Computed values

Within DFT (PBEsol), TiIrGe (P-6m2) is found to have a K0 of 212 GPa.
Within EV93, Zn4SeSTe2 (Ama2) is found to have a hole conductivity effective mass (directional harmonic mean) of 0.316 mₑ.
Within TASK, MnPd3Zn4 (P4/mmm) is found to have an electronic density of states near the Fermi level (within about 0.2 eV) of 0.368 states/eV per atom, a spin polarisation in the vicinity of the Fermi level of -10.21 % and a largest local magnetic moment (spin contribution) of 3.993 μB.
In2SnCl4 (C2/m) was studied in HSE06 hybrid DFT, where its calculated smallest valence-to-conduction band gap at the same k-point equals 2.862 eV.